Crystal & System & Method & Remark & Adsorption energy with respect to 1/2 (AlMe2Cl)2(g) [eV] \\
\hline
AlMe2Cl adsorbed on α-cristobalite SiO2(101) with 4.9 OCH3 per nm² & coverage 0.61 per nm², intact & HSE06-D3//r2SCAN+rVV10 & not checked against measurements; distant slab atoms move, so it may depend on the cell's size; at best metastable, as a reacted form is lower in r2SCAN+rVV10 & -0.49 \\